La1 Nd1 Rb2 S4 (#10)
functional: r2SCAN+rVV10
energy separation between the two highest valence bands: 0.00 eV

La1 Np1 O5 (#15)
functional: r2SCAN shifted to the HSE06 gap with spin–orbit coupling
refractive index in the long-wavelength limit: 2.07
ε_∞: 4.30
refractive index at 589 nm: 2.16
static electronic birefringence: 0.130
birefringence Δn at 589 nm: 0.129
E_onset (direct absorption, α = 1/μm): 2.93 eV

SrCa4Se5 (C2/m)
functional: r2SCAN+rVV10
CBM effective mass: 0.40 m0

Be1 N4 Sr1 Zr2 (#63)
functional: r²SCAN
electron effective mass along a: 0.22 m0
electron effective mass m_e* along the b direction: 0.48 m0
effective mass of electrons along the crystallographic c axis: 0.78 m0

cesium sodium hexacyanoferrate(III) (Cs2NaFe(CN)6) (#14)
functional: r²SCAN
electron effective mass at 15° from the a axis: 16 m0
electron effective mass m_e* along the b direction: 36 m0

Co3 Si1 U2 (#194)
functional: r²SCAN
electronic density of states N(E_F) with SO coupling: 0.88 per eV per atom

C30H26N12S2 (P-1)
functional: r2SCAN+rVV10
mean atomic volume: 10.0 Å³ per atom

Al1 Mg2 Pd3 (#164)
functional: r²SCAN
shear modulus G: 40.2 GPa
elastic modulus: 109 GPa
ν: 0.35
theoretical density: 7.24 g cm⁻³
K: 124 GPa
A_U: 2.8